DFT results

According to ωB97X-D3(BJ), the homogeneous gas-phase silylation step SiCl<sub>4</sub> + SiHCl<sub>3</sub> → Si<sub>2</sub>Cl<sub>6</sub> + HCl has a Si-Si distance (new bond in the first product) of 2.31 Å, a Si-Si Mayer bond order (new bond in the first product) of 0.90, a Hirshfeld charge of the reaction-site Si atom in the first product of 0.24 e, a length of the newly formed H–Cl bond in the second product of 1.28 Å and a MBO of the newly formed H–Cl bond in product 2 of 0.99.

According to B3LYP-D4/C-PCM, the first intermediate in the aqueous cleavage of the Si-Si bond of Si(OH)3-SiH3 (a cluster model of silicon) by F⁻ (4 further explicit waters, etchant at 1 mol/L, associative path; at this point: adduct) has a distance between the central Si and the leaving Si of 2.357 Å, an interatomic distance between Si and F in the new bond of 1.783 Å and an angle subtended at the central atom by the added group and the leaving group of 87 degrees.

At the B3LYP-D4/C-PCM level, the first transition state in the aqueous cleavage of the Si-Si bond of SiH(NH2)2-SiH3 (a cluster model of silicon-rich nitride) by OH⁻ (3 further explicit waters, etchant at 1 mol/L, associative path; at this point: Si-O forms) shows a distance between the central Si and the leaving Si of 2.337 Å, an absolute value of the imaginary frequency of 43 cm-1, a Si-O distance (forming bond) of 2.744 Å and an angle between the incoming and leaving groups at the reaction center of 72 degrees.

At the B3LYP-D4/C-PCM level, the third transition state in the aqueous cleavage of the Si-Si bond of SiH(OH)-Si on an edge of a ten-atom cage cut from silicon and capped with H, as on a (100) face (a cluster model of silicon) by HF2⁻ (3 further explicit waters, etchant at 1 mol/L, associative path; at this point: H transfer) shows a distance between the central Si and the leaving Si of 4.164 Å and an absolute value of the imaginary frequency of 932 cm-1.

According to B3LYP-D4/C-PCM, the second transition state in the aqueous cleavage of the Si-Si bond of Si(SiH3)2(OH)-SiH3 (a cluster model of silicon) by HF (6 further explicit waters, etchant at 1 mol/L, associative path; at this point: Si-Si breaks) has a distance between the central Si and the leaving Si of 3.603 Å and an absolute value of the imaginary frequency of 46 cm-1.

According to B3LYP-D4/C-PCM, the aqueous species Si(SiH<sub>3</sub>)(PH<sub>2</sub>)(OH)–SiH<sub>3</sub> (reactant, before attack at the bond written as a dash) has a distance between the central Si and the leaving Si of 2.347 Å.

According to B3LYP-D4/C-PCM, the second transition state in the aqueous cleavage of the Si-Si bond of SiH2-Si on an edge of a ten-atom cage cut from silicon and capped with H, as on a (100) face (a cluster model of silicon) by F⁻ (3 further explicit waters, etchant at 1 mol/L, direct path with no adduct; at this point: Si-O forms and H transfer) has a distance between the central Si and the leaving Si of 4.289 Å, an absolute value of the imaginary frequency of 887 cm-1, a Si-O distance (forming bond) of 1.977 Å and an angle between the incoming and leaving groups at the reaction center of 41 degrees.

According to B3LYP-D4/C-PCM, the second intermediate in the aqueous cleavage of the Si-Si bond of SiH2(OH)-Si(SiH3)(GeH3)2 (a cluster model of SiGe) by HF (3 further explicit waters, etchant at 1 mol/L, associative path; at this point: with the bond broken and a new group on the center) has a distance between the central Si and the leaving Si of 4.073 Å, an interatomic distance between Si and F in the new bond of 1.626 Å and an angle subtended at the central atom by the added group and the leaving group of 91 degrees.